DFT results

Crystal  Space group  Theory  Heat of formation [eV/atom]
In3Te2Se  I4/mmm  r²SCAN+rVV10  -0.43
Sc12Al11AsN24  Pm  HSE06  -1.49